{"compound": "Hf3CN2", "space_group": "#15", "system": "substitutional O impurity at the N site (O_N) (site 1 of 2), 1-in-12 replacement", "method": "GGA-PBE", "remark": "doubtful", "energy of substitution [eV]": -1.30}
{"compound": "GeSi2N4", "space_group": "#6", "system": "substitutional O impurity at the N site (O_N) (site 5 of 8), 1-in-16 replacement", "method": "GGA-PBE", "energy of substitution [eV]": -0.09}
{"compound": "MgZnSiO4", "space_group": "Imma", "system": "B substituting for Si, 1 in 8", "method": "GGA-PBEsol", "energy of substitution [eV]": 3.73}
{"compound": "AlGaO3", "system": "substitutional Hg impurity at the Ga site (Hg_Ga) in a sheet, 1-in-7 replacement", "method": "MACE-MPA-0 (machine-learned potential)", "energy of substitution [eV]": 4.00}
{"compound": "trigonal Te", "system": "Bi on a lattice site (Bi_Te), 1-in-27 replacement", "method": "DFT-LDA", "remark": "doubtful: it includes the strain energy of another functional's geometry", "energy of substitution [eV]": -0.21}
{"compound": "Cd3ZnS2Se2", "space_group": "Pm", "system": "Ga substituting for Cd (site 3 of 3), 1 in 12", "method": "GGA-PBE", "energy of substitution [eV]": 0.79}
{"compound": "NbTaLi2O6", "space_group": "#148", "system": "substitutional Zr impurity at the Ta site (Zr_Ta), 1-in-4 replacement", "method": "vdW-DF-C09", "remark": "doubtful: it includes the strain energy of another functional's geometry", "energy of substitution [eV]": 1.49}
{"compound": "Co4GeSi3", "space_group": "#146", "system": "substitutional Al impurity at the Co site (Al_Co) (next to 6 Co, 1 Ge and 6 Si), 1-in-16 replacement", "method": "GGA-PBE", "remark": "doubtful: it includes the strain energy of another functional's geometry", "energy of substitution [eV]": 2.03}
{"compound": "Sc3In2N5", "space_group": "C2/m", "system": "Pb substituting for Sc (site 1 of 2), 1 in 9", "method": "PET-MAD-S 1.6 (machine-learned potential)", "energy of substitution [eV]": 6.83}
{"compound": "Al2In5P6As", "space_group": "#44", "system": "substitutional Hg impurity at the Al site (Hg_Al) (next to 4 P), 1-in-4 replacement", "method": "GGA-PBE", "energy of substitution [eV]": 2.09}
{"compound": "NbTa2C2Si", "space_group": "#107", "system": "substitutional Ti impurity at the Nb site (Ti_Nb), 1-in-5 replacement", "method": "PET-MAD-S 1.6 (machine-learned potential)", "energy of substitution [eV]": -0.70}
{"compound": "SnHfS4", "space_group": "#74", "system": "substitutional Br impurity at the S site (Br_S) (next to 2 Hf and 1 Sn), 1-in-16 replacement", "method": "PET-OMat-S+D3(BJ) (machine-learned potential)", "energy of substitution [eV]": -0.71}
{"compound": "SnSi3", "space_group": "#160", "system": "substitutional P impurity at the Si site (P_Si) (next to 4 Si), 1-in-21 replacement", "method": "DFT-LDA", "remark": "doubtful: it includes the strain energy of another functional's geometry", "energy of substitution [eV]": 0.49}
{"compound": "Lu2IrAgBi2", "space_group": "R3m", "system": "Co substituting for Ir, 1 in 4", "method": "GGA-PBEsol", "remark": "doubtful: it includes the strain energy of another functional's geometry", "energy of substitution [eV]": 0.71}
{"compound": "Cu2Sb", "space_group": "#129", "system": "substitutional Ge impurity at the Sb site (Ge_Sb), 1-in-8 replacement", "method": "PET-OMat-S (machine-learned potential)", "energy of substitution [eV]": 0.24}
{"compound": "4H-SiC", "space_group": "P63mc", "system": "P substituting for C (site 1 of 2), 1 in 16", "method": "GGA-PBEsol", "remark": "doubtful", "energy of substitution [eV]": 2.61}